formula, theory, remark, result
amorphous SiBOx (Si:B = 52:48), r²SCAN with HSE06's shift, a learned potential made the glass, calculated E_Tauc 8.29 eV; index of refraction (n) for 633 nm light 1.464
"amorphous Al-Mg-O-N (cation ratio Al:Mg = 80:20, N/(N+O) = 0.09)", r²SCAN with HSE06's shift, a learned potential made the glass, calculated E_Tauc 4.69 eV; index of refraction (n) for 633 nm light 1.700
"amorphous Ge–As–Se (11 at.% Ge, 13 at.% As and 76 at.% Se)", r²SCAN with HSE06's shift, "a learned potential made the glass; this method failed a lab check: Tauc gap, between like materials", calculated E_Tauc 1.73 eV
amorphous InZnWGaOx (In:Zn:W:Ga = 55:28:10:7), r²SCAN with HSE06's shift, a learned potential made the glass, calculated E_Tauc 2.70 eV; index of refraction (n) for 633 nm light 2.088